DFT results

a bilayer of α-In2Se3-type Al2Se3 (fourfold side down) on α-In2Se3-type Al2Se3 (fourfold side up) in AcBbA AcCbA stacking (sites labeled bottom to top, uppercase for anions and lowercase for cations) was studied in HSE06-D3(BJ) on r²SCAN+rVV10 geometries (remark: not checked against measurements; sensitive to the layer spacing, which this method didn't relax), where its energy relative to AcBbA BaAcB stacking equals 99.19 meV per unit cell.